When tetragonal hafnia is calculated with HSE06, the calculated widest gap near the Fermi level is 6.322 eV and the calculated gap between filled and empty levels is 6.322 eV. Measurements on HfO2 (amorphous) find a band gap of 5.7 eV (electron energy loss spectroscopy).
When ZnHgSSe in R3m is calculated with PBE, the lattice constant a is 4.142 Å, the lattice constant c is 20.32 Å, the density is 6.220 g/cm³, the mean distance to the nearest neighbour is 2.445 Å and the shortest distance between two atoms is 2.340 Å.